{"formula": "indium gallium oxide (amorphous, 3 In per 1 Ga)", "case": "O atom (bonded to 2 In and 1 Ga; 2.89 Å from the defect) at interstitial H (charge -1; as a hydroxyl; nearest metals In at 2.4 Å, In at 2.5 Å, In at 2.6 Å, Ga at 2.9 Å and In at 2.9 Å)", "xc": "HSE06 on r²SCAN geometries", "remark": "such values missed their lab check; a learned potential made the glass; it may ionize in a larger cell; metals trap two of the electrons, and in HSE06 such forms are almost never as stable as charge +1", "quadrupole coupling C_Q of ¹⁷O [MHz]": 5.60}